Computed values

HfTa₂MoC₄ (C2/m), (010) face, 7.9 Å thin film | r2SCAN+SOC | computed energy band gap: 0.00 eV
BaCu₂Si (Pmmn), (100) face, 12.5 Å thin film | rev-vdW-DF2 | computed energy band gap: 0.00 eV
PbSnS2 (C2/m), (010) surface, 10.3 Å film | HISS | computed energy band gap: 0.21 eV; vs experiment: bulk PbSnS2 (Pnma): optical gap = 1.05 eV
ordered InP₀.₂₅As₀.₂₅Sb₀.₅ (P3m1) | HSE06 | computed energy band gap: 0.00 eV
ordered Sr₀.₅Ca₀.₅MgAg₂ (Pmm2) | HSE06 | computed energy band gap: 0.00 eV
TiTa₆Nb₂ (P-3m1), (11-20) face, 9.2 Å thin film | HSEsol | computed energy band gap: 0.00 eV
Al₂CO (I-42d) | HSE06 | computed energy band gap: 2.85 eV
ordered Zr₀.₅Ti₀.₅Mn₂, thin (10-10)-oriented layer, thickness t ≈ 12 Å | r2SCAN | computed energy band gap: 0.00 eV
Zr₅C₄ (R-3m), (10-11) face, 11.5 Å thin film | r2SCAN+SOC | computed energy band gap: 0.00 eV
WO₃ (Pm-3m) | PBEsol | computed energy band gap: 0.55 eV; vs experiment: WO3 (P21/c): band gap = 2.8 eV (approximate)
Sc₃SiSe₂ (Immm) | PBEsol | computed energy band gap: 0.00 eV
CaBiO₂Cl (P2₁/m) | LDA | computed energy band gap: 3.55 eV
TaPtAl (F-43m), (110) face, 19.1 Å thin film | WC | computed energy band gap: 0.00 eV
Pd₂Si (Fm-3m), (110) face, 12.0 Å thin film | HSE06 | computed energy band gap: 0.00 eV; vs experiment: bulk Pd2Si (P-62m): band gap = 0 eV (a metal, no gap)
CsRbPdSe2 (C2/m) | vdW-DF-cx | computed energy band gap: 0.86 eV
Fe₆Co₂N (I4/mmm), (101) face, 4.1 Å thin film | HSE06 | computed energy band gap: 0.00 eV
ordered Ba₀.₅Sr₀.₅MnF₆ (R-3m) | SOGGA11 | computed energy band gap: 2.06 eV
Ta₄ZnGaC₂ (P-6m2) | optB88-vdW | computed energy band gap: 0.00 eV
BaCu2Te2 (Pnma) | HSE06 | computed energy band gap: 1.36 eV
Sc₂Se, thin (100)-oriented layer, thickness t ≈ 7 Å | HSEsol | computed energy band gap: 0.00 eV
ordered Na₀.₅Li₀.₅O (P-6m2) | r2SCAN50 | computed energy band gap: 7.67 eV
SrMgAg (P4/nmm), (100) surface, 4.5 Å film | r2SCAN | computed energy band gap: 0.00 eV
LiAgMoO₄ (I-4), (100) face, 7.6 Å thin film | PBEsol | computed energy band gap: 2.73 eV
BaGa₅ (P6/mmm), (11-20) face, 9.1 Å thin film | PBEsol | computed energy band gap: 0.00 eV